DFT results

1. HfGe5N8 in No. 166, point defect V_{N}^0 (next to 3 Ge and 1 Hf), 28-atom supercell, referenced to the pure elements: PBEsol ΔE_f 1.5 eV
2. Sc8CN3S3 in No. 166, point defect S_{C}^0, 60-atom supercell, referenced to the pure elements: PBEsol ΔE_f -1.7 eV
3. Pd2PtHf in No. 63, point defect Pt_{Hf}^0, 32-atom supercell, referenced to the pure elements: r²SCAN+SOC (remark: doubtful: it includes the strain energy of another functional's geometry) ΔE_f 3.7 eV
4. Pd3SbO8 in R-3m, neutral H interstitial, 24-atom cell, from the pure elements: HSE06 (remark: doubtful: it includes the strain energy of another functional's geometry) ΔE_f -1.9 eV
5. ZnTi3CN in No. 164, point defect V_{C}^0, 48-atom supercell, referenced to the pure elements: HSE06 (remark: doubtful: it includes the strain energy of another functional's geometry) ΔE_f 2.7 eV
6. CuFr2F6 in No. 225, point defect H_{i}^0, 36-atom supercell, referenced to the pure elements: r2SCAN (remark: doubtful: the cells may differ in a second way, such as a distortion that only some of them made, so their differences needn't come from the stated change) ΔE_f 1.9 eV
7. AlSr in No. 63, point defect V_{Al}^0 (10-fold site), 32-atom supercell, Al-rich conditions: HSE06 (remark: doubtful: it includes the strain energy of another functional's geometry) ΔE_f 1.1 eV
8. Sn6Fe6Ti in No. 191, point defect V_{Sn}^0 (site 1 of 3), 39-atom supercell, referenced to the pure elements: MACE-MPA-0 (machine-learned potential) (remark: not the ground state) ΔE_f 1.6 eV
9. As2Te5 in No. 12, point defect V_{Te}^0 (2-fold site), 35-atom supercell, As-rich conditions: MACE-MPA-0 (machine-learned potential) (remark: doubtful: it includes the strain energy of another functional's geometry) ΔE_f 0.1 eV
10. Al9Pd2Ba in No. 191, point defect V_{Pd}^0, 24-atom supercell, referenced to the pure elements: vdW-DF3-opt1 (remark: doubtful: it includes the strain energy of another functional's geometry) ΔE_f 1.8 eV
11. Sn4Pd2Sb in No. 166, point defect V_{Sn}^0 (4-fold site), 28-atom supercell, referenced to the pure elements: HSE06 (remark: doubtful: it includes the strain energy of another functional's geometry) ΔE_f 0.7 eV
12. Mo3ReS6Se2 in Pmm2, neutral Mo vacancy (next to 2 S and 4 Se), 24-atom cell, from the pure elements: LDA (remark: doubtful: it includes the strain energy of another functional's geometry) ΔE_f 5.7 eV
13. SnZn4GeO8 in No. 12, point defect Ge_{Zn}^0 (4-fold site), 28-atom supercell, referenced to the pure elements: BLYP (remark: doubtful: it includes the strain energy of another functional's geometry) ΔE_f 2.5 eV
14. CdZn5S2Se4 in P3m1, neutral S vacancy (next to 3 Cd and 1 Zn), 36-atom cell, from the pure elements: r2SCAN ΔE_f 2.7 eV
15. Zn5MgO6 in No. 115, point defect V_{Mg}^0, 48-atom supercell, referenced to the pure elements: r2SCAN ΔE_f 8.4 eV
16. Ge4SeTe3 in Pm, neutral Se-on-Te antisite (site 1 of 2), 32-atom cell, from the pure elements: PET-OMat-S (machine-learned potential) ΔE_f -0.2 eV
17. Zn2SSe in Pmm2, neutral Zn-on-S antisite (site 1 of 3), 24-atom cell, from the pure elements: PBEsol (remark: doubtful) ΔE_f 4.7 eV
18. CuCaAs in No. 187, point defect V_{Ca}^0, 24-atom supercell, referenced to the pure elements: LDA (remark: doubtful: it includes the strain energy of another functional's geometry) ΔE_f 3.7 eV
19. Zn7S2Se5 in No. 8, point defect V_{Se}^0 (site 5 of 5), 42-atom supercell, referenced to the pure elements: r²SCAN-L (remark: doubtful: it includes the strain energy of another functional's geometry) ΔE_f 3.5 eV
20. SrN6 in No. 70, point defect V_{N}^0 (3-fold site), 56-atom supercell, N-rich conditions: HSE06 ΔE_f 0.5 eV
21. AlGa3In2As6 in No. 3, point defect V_{In}^0, 24-atom supercell, referenced to the pure elements: r2SCAN ΔE_f 3.7 eV
22. GaZr2 in No. 194, point defect Zr_{i}^0, 36-atom supercell, Ga-rich conditions: PBEsol ΔE_f 5.3 eV
23. ordered Mg0.5Zn0.5O in No. 26, point defect V_{Mg}^0, 32-atom supercell, referenced to the pure elements: SevenNet-0 (machine-learned potential) ΔE_f 7.7 eV
24. GaNi2Co5 in No. 38, point defect Co_{Ni}^0 (site 1 of 2), 32-atom supercell, referenced to the pure elements: SOGGA11 (remark: doubtful: it includes the strain energy of another functional's geometry) ΔE_f 0.1 eV